DFT results

* OH-terminated amorphous SiO2 (4.1 OH nm⁻²), reaction [C5H9O2]* + HfCp(NMe2)3 → NMe2* + [C5H9O2]Hf(C5H5)(NMe2)2 (HfCp(NMe2)3 = (cyclopentadienyl)tris(dimethylamido)hafnium) at a full inhibitor layer of pivalic acid (bound by tBuCOOH + OH* → C5H9O2* + H2O; 2.8 per nm²), at a gas pressure of 10 Pa, in a 1.45 nm² simulation cell: transition-state theory on HSE06-D3(BJ)//r2SCAN+rVV10 (remark: not checked against measurements; a spectator ligand has slipped on or left its metal; one patch of a glass that a learned potential made; the slab has a lower form; with estimated vibrations) log10 of the rate constant from the adsorbed state in s⁻¹ at 250 °C -16.8